DFT results

alpha-quartz SiO2 (P3221), vacancy of Si, in its lowest form at each charge by DFT-r2SCAN (remark: depends on the cell's size; not checked against measurements) -> relaxation volume in charge state 0 -6.3 Å3, slope of the defect formation energy versus biaxial strain in the (001) plane (tensile positive) for charge state 0 -86 meV/%, strain derivative of the defect formation energy for uniaxial stress along [100] (tensile strain positive), charge state 0, minimum over defect orientations -80 meV/%, dE_f/dε for uniaxial stress ∥ [100] (ε > 0 in tension, q = 0, max. over orientations) 45 meV/%
gas-phase ion-pair formation e⁻ + AsH2(SiMe3) → AsH(SiMe3)⁺ (rearranged) + H⁻ + e⁻ by ωB97M-V//ωB97X-D3(BJ) (remark: not checked against measurements) -> E_th (thermochemical, 0 K) 9.69 eV
Al3Zr (I4/mmm, no. 139), randomly distributed Zr vacancies, D023 phase, concentration of 12% on the Zr sublattice, or 2.9 per 100 total lattice sites by LDA on PBEsol geometries -> g(E_F), electronic density of states per atom at the Fermi level 0.28 states/(eV atom)
Pt5Bi8I3 (C2/m), r2SCAN structure, axes b < c < a by LAK + Boltzmann transport with a constant relaxation time (remark: the same calculation in r2SCAN missed its lab check on Hall coefficients for a constant mean free path; without dispersion, so weakly bound layers or chains may lie too far apart; so anisotropic that a polycrystal's value can lie far from the mean) -> orientation-averaged normal Hall coefficient at 295 K (low field, negative for n-type conduction) 10.4 ×10⁻¹⁰ m³/C
decomposition of adsorbed CH2C(O)CHC(CH2)O to adsorbed CH2C(CH)O and adsorbed CH2CO on the Ni(111) surface by RPBE//rev-vdW-DF2 -> transition-state energy relative to the adsorbed reactant 1.10 eV
a-Ga-Zn-O (cation ratio Ga:Zn = 1:2), Ga atom (bonded to 4 O; 3.86 Å from the defect) at interstitial H (charge +1; as a hydroxyl; nearest metals Ga at 2.4 Å, Zn at 2.5 Å, Zn at 2.5 Å, Zn at 2.6 Å and Zn at 2.8 Å) by DFT-r2SCAN (remark: not checked against measurements; a learned potential made the glass; includes a lasting rearrangement of the glass; without the cell's charged background, about 0.2 eV higher per unit of positive charge; with the core hole its sign may differ) -> initial-state contribution to the Ga 1s binding energy shift from the average over Ga atoms in the defect-free film 0.41 eV, defect-induced initial-state shift in the Ga 1s binding energy of the same atom 0.07 eV
wurtzite ZnO with Be on 8.33% of the cation sites, (0001) film at -2% biaxial strain, one quasi-random Zn44Be4O48 cell, single domain by DFT-r2SCAN (remark: not checked against measurements) -> elastic tensor component C11 226 GPa, elastic tensor component C12 138 GPa, elastic tensor component C13 122 GPa, elastic tensor component C33 272 GPa, elastic tensor component C44 38 GPa
amorphous In-Ga-Zn oxide (In:Ga:Zn = 4:1:1), O atom (bonded to 4 In; 3.36 Å from the defect) at an O vacancy holding one H (charge -1; as H on metal; the missing O was bonded to 3 In and 1 Zn; nearest metals Ga at 1.7 Å, In at 1.7 Å, In at 2.5 Å, In at 2.9 Å and Zn at 3.2 Å) by DFT-r2SCAN (remark: not checked against measurements; a learned potential made the glass; metals trap two of the electrons, and in HSE06 such forms are almost never as stable as charge +1; without the cell's charged background, about 0.2 eV higher per unit of positive charge; with the core hole its sign may differ) -> initial-state contribution to the O 1s binding energy shift from the average over O atoms in the defect-free film -0.24 eV, defect-induced initial-state shift in the O 1s binding energy of the same atom 0.00 eV
the intermediate in the aqueous cleavage of the Si-O bond of Si(OSiH3)2F-OSiH3 (a cluster model of SiO2) by H2PO4⁻, 3 further explicit waters, etchant at 1 mol/L, associative path; at this point: adduct by ωB97M-V/SMD//B3LYP-D4 -> Wiberg bond index of the Si–O bond to the leaving group 0.65, IAO charge on the central Si atom 1.90 e, IAO partial charge of the leaving oxygen atom -0.99 e
wurtzite Zn0.67Mg0.33O with La on 8.33% of the cation sites and compensating vacancies on 4.17% of the cation sites, stress-free, one quasi-random Zn26Mg16La4O48 cell by DFT-r2SCAN (remark: not checked against measurements) -> electromechanical coupling factor kt² 14.1 %
SiCl3(NCO)(g) dissociating to SiCl3(g) and NCO(g) by CCSD(T)//ωB97X-D3(BJ) (remark: not checked against measurements) -> bond cleavage energy at 0 K 5.13 eV
amorphous AlOF, ligand transfer F* + AlCl(CH3)2 → CH3* + AlFCl(CH3), which hands CH3 to a top Al atom (originally bonded to 4 F and 2 O), 1.39 nm² cell by ωB97M-V//r²SCAN+rVV10 (remark: not checked against measurements; one site of one small amorphous model; the starting site has a lower form) -> reaction energy from the separated reactants to the separated products 0.30 eV, reaction energy with products still adsorbed, relative to the separated reactants -1.91 eV, desorption energy (E_des) of the gas-phase product 2.22 eV
W(110) with In on 1/4 of the lattice sites of the first layer by RPBE (remark: the added element's arrangement is assumed) -> work function 4.4 eV
a-SiCN:H with 39 at.% H (modeled as Si36N22C28H54), reaction Si-CH3 + H2 → Si-H + CH4 of one molecule with one Si-CH3 bond, at one representative 1.87 Å Si–C bond, attacked Si coordinated by 1 H and 3 C, leaving C by 3 H and 1 Si at 105°, 113° and 114° to that bond by r²SCAN+rVV10 (remark: the glass is a bond-switching model; other bonds change too) -> zero-point energy correction to the transition-state energy relative to the free gas and the empty glass 0.12 eV
an N vacancy near the interface of Si2N2O on Si(001), 1.4 Å into the amorphous Si2N2O from interface 1, total charge +2, reaction: H in the N vacancy → the vacancy + H on a nearby anion by DFT-HSE06 (remark: one path at one site in one model; not checked against measurements) -> E_TS − E_IS 1.51 eV
wurtzite GaN, Al_Ga-V_Ga associate, charge -1, spin 1, about C1 symmetry, nucleus: Ga with 4 N at 1.92 to 1.95 Å, 1.93 Å from the atom with the most spin by DD-PBE0 on HSE06 geometries -> ⁶⁹Ga quadrupolar coupling constant C_Q -13.5 MHz, local spin population from Voronoi analysis -0.003 electrons
gas-phase reaction Cd(NMe2)2 → Cd(NMe2) + NMe2 by a collision-limit estimate on ωB97M-V//PBE0-D3(BJ) (remark: not checked against measurements) -> log10 of the upper-bound first-order rate constant (s⁻¹) in the high-pressure limit at 200 °C -4.4, log10 of the upper-bound first-order rate constant (s⁻¹) in the high-pressure limit at 300 °C -0.1, log10 of the upper-bound first-order rate constant (s⁻¹) in the high-pressure limit at 400 °C 2.9
Ru (P63/mmc, no. 194), free-standing [0001] NW (diameter 1.22 nm), periodic cell of 37 atoms, current parallel to the wire, at 300 K by DFT-r2SCAN (remark: not checked against measurements; magnetic here, unlike the bulk, perhaps spuriously; functionals differ widely on its moments; the k-mesh may miscount a channel) -> ballistic quantum conductance at ΔE_F = -0.2 eV 12.0 G₀, ballistic quantum conductance at ΔE_F = -0.1 eV 10.6 G₀, ballistic quantum conductance at ΔE_F = +0.1 eV 9.00 G₀, ballistic quantum conductance at ΔE_F = +0.2 eV 10.1 G₀
Cu (Fm-3m, no. 225), Si impurity on the (111) surface, stepped (557) surface, no reconstruction, close-packed A steps separated by 12.4 Å terraces, one step-edge Cu replaced by Si every 7.6 Å along the edge by DFT-PBEsol (remark: converged only to about 0.04 eV) -> work function minus that of the bare surface 0.11 eV
diamond cubic Si (Fd-3m), Au on Si's site next to B on Si's site, charge +1, spin 1/2, about C3v symmetry, nucleus: Si with 3 Si at 2.35 to 2.37 Å and 1 Au at 2.51 Å, 4.09 Å from the atom with the most spin, mean of 3 alike by DFT-HSE06 (remark: sensitive to the k-mesh) -> local spin population from Voronoi analysis 0.041 electrons, spin-up minus spin-down s occupation in the atom's PAW sphere 0.002 electrons, N_p↑ − N_p↓ in the atom's PAW sphere 0.011 electrons, d contribution to the site's PAW-sphere spin magnetisation 0.002 electrons
bilayer of WSSe (Se-W-S from the bottom) on WSSe (S-W-Se from the bottom) in AbA BaB stacking, sites labeled bottom to top, uppercase for anions and lowercase for cations by HSE06 on r²SCAN+rVV10 geometries (remark: not checked against measurements) -> E_VBM(Γ) − E_vac (top side) -6.046 eV, proportion of the valence-band-edge state localised in layer 1 from the bottom 50 %, proportion of the valence-band-edge state localised in layer 2 from the bottom 50 %, conduction band edge at a fraction 0.55 of the path from Γ to K with respect to the vacuum level above the slab -4.068 eV, layer-projected weight of the conduction band minimum (CBM) on layer 1 from the bottom 50 %, layer-projected weight of the conduction band minimum (CBM) on layer 2 from the bottom 50 %
the gas-phase dissociative ionization e⁻ + RuBr2 → RuBr⁺ + Br + 2 e⁻ by CCSD(T)//ωB97X-D3(BJ) (remark: not checked against measurements) -> E_th (thermochemical, 0 K) 11.45 eV
gas-phase reaction B(NEtMe)3 → BH(NEtMe)2 + MeN=CHMe by ωB97M-V//PBE0-D3(BJ) (remark: not checked against measurements) -> single-step enthalpy barrier at 298 K 283.4 kJ mol⁻¹, activation Gibbs energy ΔG‡ at 298 K and 1 bar for a single step 280 kJ mol⁻¹, activation Gibbs energy ΔG‡ at 500 K and 1 bar for a single step 277 kJ mol⁻¹, activation Gibbs energy ΔG‡ at 700 K and 1 bar for a single step 275 kJ mol⁻¹
polar orthorhombic (Pca21) Hf0.5Zr0.5O2 with Si on 6.25% of the cation sites and uncompensated vacancies on 1.56% of the O sites, stress-free, one quasi-random Hf15Zr15Si2O63 cell, single domain, axis 1 the long one and 3 along the polarization as counted from fluorite by DFT-r2SCAN (remark: not checked against measurements; the polar phase is strongly distorted; uncertain, as one strain is very soft) -> d33 piezoelectric coefficient -4.6 pm/V, d31 piezoelectric coefficient -9.6 pm/V, d32 piezoelectric coefficient -1.2 pm/V, d15 piezoelectric coefficient -22.7 pm/V, d24 piezoelectric coefficient 7.9 pm/V
6-atom Ru nucleus on an Ag(111) substrate, adsorbed without reacting with the surface by RPBE (remark: the same calculation in r2SCAN+rVV10 missed its lab check) -> energy of the heaped or upright form less the flat-lying form -1.01 eV
breakup of surface-bound CH3NC into an adsorbed CH2NC fragment and one hydrogen adatom on the scandium/silicon-terminated (010) face of ScSi (c the shortest axis, b the longest) by r²SCAN+rVV10//rev-vdW-DF2 (remark: the same calculation in rev-vdW-DF2 missed its lab check) -> transition-state energy relative to the adsorbed reactant 1.10 eV
β-Si3N4, Y_Si defect, charge -2, spin 1/2, about Cs symmetry, nucleus: Si with 4 N at 1.65 to 1.81 Å, 2.9 Å from the atom with the most spin, mean of 2 alike by DFT-HSE06 (remark: this charge is never the stable one; the isotropic part lacks core polarization) -> ²⁹Si a_iso -8.54 MHz, anisotropic HF interaction constant b for ²⁹Si (defined by A∥ = a + 2b) -12.1 MHz
dissociation of C2H5* into CH3CH* and H* on Si-terminated hexagonal MoSi2(10-11) by harmonic transition-state theory on rev-vdW-DF2 (remark: this method missed its lab check on barriers) -> log10(k_f/s⁻¹) at 200 °C 5.4, log10(k_f/s⁻¹) at 300 °C 6.6, log10(k_f/s⁻¹) at 400 °C 7.5, log10 of the site-normalized backward rate constant in s⁻¹ at unit coverages, 300 °C 5.8
the reaction Al(CH3)3F* → Al(CH3)3* + F* on Al-terminated RuAl(100) precovered with 16.7 F per nm², 1.07 nm² cell by rev-vdW-DF2 (remark: this method missed its lab check on clean surfaces' barriers; the barrier may be far too high, as the path may not begin at the reactant's lowest pose; the saddle has no imaginary mode on a rigid slab; the surface itself rearranges; the layer rearranges into a higher form than its reference, and a lower one may exist; the search may have missed a lower arrangement of the layer; it binds differently on the clean surface) -> transition-state destabilization relative to the clean surface, both energies referenced to the gas (positive = less stable) 2.85 eV
surface-fluorinated monoclinic HfO2(-111) (F coverage: 18.3 atoms/nm²), etch step *HfF4 + *O + HF(g) + HF(g) → *HfF4-F + *O-H + HF(g) (HF splitting its H-F bond over HfF4 and O, with a second HF as the proton's relay), initial bond lengths at one Hf site: Hf–O 1.96, 1.98, 2.22 Å, Hf–F 2.01, 2.05, 2.14, 2.34 Å, cell area 1.31 nm² by r²SCAN+rVV10 (remark: the surface is metastable, as it has a lower form) -> Hf-F separation at the saddle point (bond formed in the reaction) 2.05 angstrom, F-H separation at the saddle point (bond formed in the reaction) 1.02 angstrom, O-H separation at the saddle point (bond formed in the reaction) 1.15 angstrom, F–H distance at the saddle point, shorter of two bonds broken by the reaction 1.24 angstrom, r‡(F-H), longer of two cleaved bonds 1.32 angstrom, ν_imag of the transition state (lower bound) 362 cm^-1
gas-phase reaction Ru(C2H5)Cp(CO)2 + B(OH)(OSiH3)2 → Ru(OB(OSiH3)2)Cp(CO)2 + C2H6, second reactant: a molecular model of boron's hydroxyl; surface modeled: silica by r²SCAN-D4//ωB97X-D3(BJ) (remark: not checked against measurements) -> enthalpy change at 298 K from the separated reactants to the singlet activated complex of step 2 of 2 147.7 kJ mol⁻¹
Mg-Si co-doped wurtzite AlN with 16.7% Mg and 16.7% Si on the cation sites, (0001) film, -2% biaxial strain, one Al32Mg8Si8N48 SQS, single-domain by DFT (LDA) (remark: the same calculation in r2SCAN+rVV10 missed its lab check) -> effective piezoelectric coefficient d33,f of a clamped film along the film normal 3.10 pm/V